When a (0001) slab of tantalum monosulfide in R-3m, no. 166 is calculated with r²SCAN+rVV10, the work function φ is 5.39 eV.